1. Ga solute at the Σ5(210)[001] STGB in fcc Al, ground-state solute position, one solute per 0.89 nm² of boundary: r2SCAN meta-GGA r_min(Ga–Al) measured from the solute 2.51 Å, Voronoi cell volume of the Ga solute 17.0 Å^3